DFT results

crystal	symmetry	system	theory	remark	surface energy σ [J/m²]
monoclinic Sc$_{5}$S$_{6}$	#12	(0 1 0) face, slab thickness = 5.4 Å	r²SCAN	-	1.61
trigonal Y$_{3}$As$_{2}$Bi	#164	(10-10) face, slab thickness = 14.3 Å	GGA-PBEsol	-	1.62
Zr3SiN	Cmcm	(100) surface, 3.4 Å film	r²SCAN	-	1.96
tetragonal NbCu$_{2}$	#139	(1 0 1) face, slab thickness = 10.5 Å	r2SCAN+SOC	doubtful: it includes the strain energy of another functional's geometry	2.15
rhombohedral CuGeAsSe	#160	(11-20) face, slab thickness = 3.9 Å	GGA-PBEsol	-	0.46
tetragonal Pt$_{4}$Cu$_{5}$	#139	(1 0 0) face, slab thickness = 15.8 Å	r²SCAN	-	2.02
tetragonal Ta$_{4}$Rh	#87	(1 1 0) face, slab thickness = 10.1 Å	GGA-PBEsol	-	3.60
tetragonal ZrRhCuSi$_{2}$	#119	(1 0 0) face, slab thickness = 5.6 Å	r2SCAN+SOC	-	2.25